Calculated properties

the Al adatom on Al-terminated C2/m CuAl(11-1), top atoms shifted to the lowest form found in the cut's own cell, cell with β = 125° by PBEsol + transition-state theory with r2SCAN vibrations (remark: the same calculation in r2SCAN missed its lab check on pure metals' adatoms; a lower path may exist; another, rearranged cut of this plane is lower; this form of the face wouldn't be stable in equilibrium) => lg D_defect (D in cm²/s, 300 °C, ⊥ [1-10]) -9.2